DFT results

BaSr3Pd [I4mm] | HSE06 | formation energy: -0.34 eV/atom